Calculated properties

- (Zn, Hf)-codoped w-Al0.75Sc0.25N with Zn on 8.33% and Hf on 8.33% of cation sites, stress-free, one quasi-random Al28Sc12Hf4Zn4N48 cell, lowest unconstrained path found for polarization reversal in 48 formula units: HSE06 on r2SCAN+rVV10 geometries calculated bandgap energy (at the transition state) 3.27 eV